DFT results

When the (11-20) surface of Sc2N (space group P63mc) (4.8 Å film) is calculated with r²SCAN, the WF is 3.04 eV.
When InGaSe3 (space group P2_1/m, monoclinic) is calculated with PET-OMAD-S+D3(BJ) (machine-learned potential), the formation energy per atom is -0.41 eV atom⁻¹.
We ran HSE06 on Cs substituting for K (site 1 of 2) in RbK2BiI6 (space group R3) (1 in 8) (remark: doubtful: it includes the strain energy of another functional's geometry) and found that its substitution energy E_sub is -0.10 eV.
We ran vdW-DF-cx on Cd3ZnSTe2Se (space group Pm, monoclinic) and found that its theoretical band gap is 0.00 eV.
We ran r²SCAN on Ti4VGa5 (space group P4/mmm) and found that its a-axis lattice constant is 2.757 Å, its length of lattice vector c is 19.81 Å, its crystallographic density Dx is 6.519 g cm⁻³, its mean nearest-neighbor separation is 2.744 Å and its shortest interatomic distance d_min is 2.714 Å.
When Bi3Se4 (space group R-3m, rhombohedral) is calculated with HSE12s, the mean density of states in a window of roughly ±0.4 eV centred on EF is 0.323 states/eV per atom.
We ran r²SCAN+rVV10 on the (001) facet of strontium peroxide (space group Immm, orthorhombic) (9.7 Å thick film) and found that its theoretical minimum vertical band gap is 2.352 eV.
We ran PBEsol on BaSn3O4 (space group P-62c, hexagonal) and found that its relative permittivity εr (electronic contribution, averaged over directions) is 6.404 and its mean long-wavelength refractive index is 2.531.
When Zr6N5O (space group C2/m, monoclinic) is calculated with MACE-MPA-0 (machine-learned potential) (remark: without LO-TO splitting), the top zone-centre optical mode is 523 1/cm.
We ran MACE-MPA-0+D3(BJ) (machine-learned potential) on a neutral O monovacancy (V_O) (3-fold site) in Rb2Na2ThO4 (space group C2/m, monoclinic) (27-atom simulation cell, with respect to the elemental phases) and found that its formation energy is 5.50 eV.
We ran HSE06 on the (010) facet of MgGa2GeO6 (space group C2/c, monoclinic) (10.4 Å thick film) and found that its theoretical minimum vertical band gap is 3.781 eV.
When W substituting for Nb in Mg3Nb6O11 (space group P-3m1) (1 in 12) is calculated with r²SCAN+D3(BJ)-ATM, the substitution energy E_sub is 1.80 eV.